According to HSE06, the Se–Se complex (Se<sub>Si</sub>–Se<sub>Si</sub>) in Si (net magnetization 0 μB (q = +2), 1 μB (q = +1)) has a ΔQ (+2/+1) of 0.61 amu^½ Å and a max. atomic displacement, +2/+1 of 0.03 Å.

According to PBEsol, t-phase ZrO<sub>2</sub> (space group P42/nmc) (coherent with the (001) plane of the polar phase at -3% biaxial strain, in its own most stable orientation) (remark: not checked against measurements) has a mean optical dielectric constant of 5.58.